Computed values

formula  space group  case  theory  remark  result  lab value
Rb3FeO4  I4/mmm  -  r2SCAN  doubtful  hole mass (harmonic mean over directions) 2.560 m_e  -
V3SnGe5  C2  -  r2SCAN+D3(BJ)-ATM  doubtful: it includes the strain energy of another functional's geometry  formation energy -0.1 eV per atom  -
La2Hf2O5Se2  I4/mmm  +1.5% biaxial strain in the (001) plane  r2SCAN  -  volume 19 Å³ per atom  -
ilmenite-type lithium metaniobate  R-3  strained +5.4% in shear between [1-100] and [0001]  rev-vdW-DF2  -  calculated smallest direct gap 3.975 eV  unstrained LiNbO3 (R3c): smallest direct gap 3.9 eV (single crystal, 298 K, direct transition)
Sc2ZnSb4  P-4m2  +1.6% (001) biaxial strain, out-of-plane dimension fixed  vdW-DF2  -  mean in-plane stress, positive in tension 1.786 GPa  -
SrMnAgP  P4/nmm  -  PBEsol  -  lowest optical phonon at the zone centre (negative if imaginary) 34.47 cm⁻¹  -
AlNb2Mo  P4/mmm  -  r2SCAN  -  bulk modulus 182 GPa  -
TaMoNiAl  F-43m  +1.5% strain along [001], no Poisson relaxation  SevenNet-0 (machine-learned potential)  -  energy relative to the unstrained cell 2.256 meV/atom; uniaxial stress, positive in tension 3.182 GPa  -
Sc4PdPt3  R-3m  on the lattice of Sc4PdNi3  PBEsol+DMFT  -  largest lasting moment of a d shell in the paramagnet 0.021 μB; largest instantaneous moment of a d shell 0.747 μB; mass enhancement of the quasiparticles 1.002  -
TiRuPt2Si5  P3m1  +1.5% uniaxial strain along [0001]  MACE-MPA-0 (machine-learned potential)  -  volume 16 Å³ per atom  -
CoPd2  Pnma  -  r2SCAN-L  -  density of states within about 0.4 eV of the Fermi level 1.013 states/eV per atom; spin polarisation near the Fermi level -63.69 %; largest spin moment on one atom 2.022 μB  -
iron tribromide  R-3  external pressure of 2 GPa  HSE06  -  magnetic moment 0.0 μB per atom  -
W4Ag  I4/m  -  PBEsol  -  volume 16 Å³ per atom  -
SrCaRu2O6  C2/m  -  SevenNet-0 (machine-learned potential)  without LO-TO splitting  highest zone-center phonon 529 cm⁻¹  -
NiCu8In5  Amm2  -  PBEsol  -  formation energy 0.1 eV per atom  -
Li5CuO2Te  P4/mmm  -  MACE-MPA-0 (machine-learned potential)  -  elastic constant C44 22.33 GPa; Poisson's ratio (Hill average) 0.296; longitudinal speed of sound in a polycrystal 5.212 km/s; transverse speed of sound in a polycrystal 2.804 km/s; elastic Debye temperature 376.6 K  -
MgTiGa2  P4/mmm  -  WC  -  volume 16 Å³ per atom  -
Al2PN  Amm2  -  r2SCAN+rVV10  -  median energy of the optical transitions 4.995 eV  -
Rb3K2LiAs2  R-3m  -  AM05  doubtful: it includes the strain energy of another functional's geometry  formation energy -0.3 eV per atom  -
TaTi2W3Al2  C2  -  PET-OMAD-S (machine-learned potential)  -  formation energy -0.1 eV per atom  -
germanium(II) selenide  P6_3/mmc  -  r2SCAN  -  density of states within about 0.2 eV of the Fermi level 0.129 states/eV per atom  -
Mo5Ir  Amm2  -  PET-OMat-S (machine-learned potential)  without LO-TO splitting  highest zone-center phonon 227 cm⁻¹  -
Mn2Co5Pt  P4mm  -  PBEsol  -  formation energy 0.1 eV per atom  -
Ti4RuAu  P4/mmm  -  MACE-MPA-0 (machine-learned potential)  -  volume 16 Å³ per atom  -